Computed values

Calculations on AlGaAs₂ (space group R3m) (under biaxial strain of -2.4% in the (0001) plane) with DFT (PBEsol) yield an out-of-plane strain normal to (0001) of 1.258 %.

With DFT (PBE), we obtain for VLi₂Te₂ (space group P4̄m2) (with the lattice vectors of Li₂VSe₂) a mean nearest-neighbour (NN) spacing of 2.583 Å and an average of the 6 shortest interatomic distances from the Te site of 2.612 Å.